Calculated properties

According to DFT-LDA, the (010) surface of MgZnO2 in Pmc21 (11.2 Å film) (remark: doubtful: it includes the strain energy of another functional's geometry) has a γ_surf of 1.6 J/m2.

At the rigid-ion Morse (force field) level, a (0001)-oriented surface of alpha-quartz SiO2 in P3_221 (12.7-Å-thick slab) shows a γ_surf of 2.6 J/m2. Experimentally, SiO2 (quartz, P3121) has a mean surface energy of 0.78 J/m² (powder).